Tetrakis(dimethylamido)hafnium adsorbed on a full inhibitor layer of 1,2,4-triazole (bound by triazole + OH* → C2H2N3* + H2O; 3.4 per nm²) on non-crystalline SiO2 with 4.1 surface OH groups per square nanometer (surface cell area 1.45 nm²) was studied in ωB97M-V//r2SCAN+rVV10 (remark: not checked against measurements; one patch of a glass that a learned potential made; the slab has a lower form), where its molecular E_ads, negative for exothermic adsorption equals -1.19 eV.